r2SCAN+rVV10 run on L12 trinickel silicide finished: volume per atom = 10 Å^3/atom
DFT-r2SCAN run on Mg6Ag5Tl (Cmmm) finished: volume per atom = 19 Å^3/atom
optB86b-vdW run on Ca2Cu (Pnma) finished: volume per atom = 29 Å^3/atom
DFT-r2SCAN run on Nb4Cr2Si5 (Ibam) finished: volume per atom = 14 Å^3/atom
DFT-r2SCAN run on Hf4ZrN5 (R-3m) finished: volume per atom = 12 Å^3/atom
r2SCAN+rVV10 run on Ca5Cu2N4 (P4/ncc) finished: volume per atom = 18 Å^3/atom
DFT-r2SCAN run on VMnCoGa (F-43m), no spin finished: volume per atom = 12 Å^3/atom
DFT-r2SCAN run on hafnium lead carbide MAX phase finished: volume per atom = 18 Å^3/atom